PBEsol run on NiCe2Si3 [P-6m2], (11-20) facet, 6.0 Å thick layer finished: surface energy = 1.60 J/m²
PBE run on zinc-blende GaP [F-43m], (110) surface, 5.8 Å film finished: mean distance to the nearest neighbour = 2.361 Å, distance between the film's outermost nuclei = 4.312 Å, shortest distance between two atoms = 2.344 Å
HSE06@PBE run on c-boron phosphide, (110) facet, 11.3 Å thick layer finished: calculated band gap = 1.07 eV [experiment: bulk BP (zinc blende, F-43m): band gap 2.0 eV]
PBEsol run on dicopper oxide [Pn-3m], (111) facet, 7.5 Å thick layer finished: calculated smallest direct gap = 0.488 eV [experiment: bulk Cu2O (cuprite, Pn-3m): band gap 2.17 eV]